Computed values

LaAuZnSb₂ (space group P3m1) by LDA (remark: doubtful: it includes the strain energy of another functional's geometry) -> formation energy -0.55 eV per atom
TiWPd2Si2 (space group P21/m) by PBEsol -> spectral reflectance at 589 nm 52.83 %, refractive index at 589 nm 3.346, Im(ñ) at 589 nm 3.080, refractive index at 193 nm 1.814, Im(ñ) at 193 nm 2.177